Simulation summary

CrNi2 (No. 194), on the lattice of CrRh2 | DFT-LDA | mean density of states in a window of roughly ±0.2 eV centred on EF 1.813 states/eV per atom | maximum site-projected spin moment 0.000 Bohr magnetons
SnCd2Te3 (Ama2) | r2SCAN meta-GGA | VRH shear modulus G 23.17 GPa | modulus of elasticity (Hill average) 59.83 GPa | Poisson's ratio (Voigt–Reuss–Hill average) 0.291 | polycrystalline longitudinal elastic wave velocity vl 3.387 km s⁻¹ | aggregate shear-wave velocity VS 1.839 km s⁻¹ | θD^el 198.1 K
Hf3ZrV2N6 (No. 187) | r2SCAN meta-GGA | resistivity ρ at 300 K 111 uOhm cm
Cu2TiSe3 (No. 12) | r2SCAN meta-GGA (remark: without LO-TO splitting) | highest phonon wavenumber at q = 0 (without LO–TO splitting) 319 cm^-1
HfZrIn (No. 107) | r2SCAN meta-GGA | computed VBM–CBM gap 0.0 eV
RbCs2NbO4 (No. 121) | SevenNet-0 (machine-learned potential) | VRH shear modulus G 6.59 GPa | modulus of elasticity (Hill average) 18.08 GPa | stiffness matrix element C11 30.61 GPa | stiffness matrix element C12 17.68 GPa | stiffness matrix element C13 18.87 GPa | stiffness matrix element C33 39.80 GPa
ordered Mg0.8Zn0.2O (No. 166) | TASK | conduction-band effective mass 0.50 m_e
BaAgCuSi (No. 160) | PET-MAD-S 1.6 (machine-learned potential) | stiffness matrix element C44 17.98 GPa | Poisson's ratio (Voigt–Reuss–Hill average) 0.300 | polycrystalline longitudinal elastic wave velocity vl 3.783 km s⁻¹ | aggregate shear-wave velocity VS 2.021 km s⁻¹ | θD^el 235.3 K
Na2MnSnS4 (No. 82) | GGA-PBEsol (remark: doubtful: it relaxed to a cell whose proportions differ from the given one's by over 8%) | maximum site-projected spin moment 4.037 Bohr magnetons
In4GaP4Sb (No. 44), at 6 GPa | PET-MAD-S 1.6 (machine-learned potential) (remark: without LO-TO splitting) | highest phonon wavenumber at q = 0 (without LO–TO splitting) 367 cm^-1
NbZr2C (Cmcm) | HSE12s | computed VBM–CBM gap 0.0 eV
L10 CoPt (P4/mmm), -2.4% uniaxial strain along [110] | GGA-PBEsol | minimum optical phonon frequency ω_min at the Γ point (imaginary modes negative) 147.5 cm^-1
NbHfS4 (P-6m2) | MS-B86bl | mean density of states in a window of roughly ±0.2 eV centred on EF 0.536 states/eV per atom
KSbTe2 (No. 15) | r2SCAN meta-GGA | E_form -0.6 eV/atom
NbMoSeTe3 (No. 156) | rVV10 | minimum optical phonon frequency ω_min at the Γ point (imaginary modes negative) 20.58 cm^-1
Al3P2As (C222) | PBEsol+D3 | computed smallest valence-to-conduction band gap at the same k-point 1.399 eV
TiWRhGa (No. 44) | HSE06 hybrid DFT | mean density of states in a window of roughly ±0.4 eV centred on EF 0.987 states/eV per atom
Mo2GaC (No. 187) | r2SCAN meta-GGA | resistivity ρ at 300 K 30 uOhm cm
CrB-type YGe (No. 63), -3.6% uniaxial strain along [100] | r2SCAN meta-GGA | distance from Ge to its farthest first-shell neighbor 3.176 Å | strain averaged over the two transverse directions 1.225 %
Nb5C2N3 (No. 187) | HSE06 hybrid DFT | atomic volume 11 Å³ per atom
La4CuGa (No. 123) | HSE03 (remark: doubtful: it relaxed to a cell whose proportions differ from the given one's by over 8%) | computed VBM–CBM gap 0.0 eV
La6Al2O (Fm-3m), +0.75% uniaxial strain along [110] | HSE06 hybrid DFT (remark: without LO-TO splitting) | highest phonon wavenumber at q = 0 (without LO–TO splitting) 304 cm^-1
Hf2AlC (R-3m), on the lattice of Hf2GaC | PBEsol+SOC | mean density of states in a window of roughly ±0.2 eV centred on EF 0.298 states/eV per atom | avg. Fermi velocity vF 5.583 10⁵ m/s
Rb2YScSe3S (No. 6) | SevenNet-0 (machine-learned potential) | aggregate shear-wave velocity VS 2.223 km s⁻¹ | θD^el 239.9 K